- Pb2CoWO6 [C2/m]: WC DOS within ~0.2 eV of EF 0.483 states/eV per atom, spin polarization ratio near the Fermi energy -99.99 %, largest atomic spin magnetic moment 2.573 Bohr magnetons
- Al2In4N3As3 [P3m1, no. 156]: mBEEF theoretical Eg 0.00 eV
- NiCu3Ru2W2 [Cmmm, no. 65]: DFT (PBEsol) DOS within ~0.4 eV of EF 0.748 states/eV per atom, relative energy E_rel (reference: Fmmm ordering) -3.367 meV atom⁻¹
- CdMg5Fe [Ama2, no. 40]: DFT (PBEsol) (remark: not the ground state) ρ 3.448 g/cm³, mean nearest-neighbour (NN) spacing 2.727 angstrom, unit-cell edge length a 9.033 angstrom, cell length b 7.415 angstrom, c lattice constant 8.334 angstrom, average first-shell bond length around the Mg site 2.973 angstrom
- Cu2Ba2AsSbF2 [P4mm, no. 99], biaxially strained by -2.4% in the (001) plane: HSE06 hybrid DFT theoretical Eg 0.00 eV
- Ga3InP2Sb2 [Cmm2, no. 35]: HSE06 hybrid DFT theoretical Eg 0.53 eV
- Rh8V [I4/mmm, no. 139]: PET-OMAD-S (machine-learned potential) V/N 13.3 Å³/atom
- Al3Mo2Cu [P4/mmm]: HISS (remark: without LO-TO splitting) highest phonon wavenumber at q = 0 (without LO–TO splitting) 379 cm^-1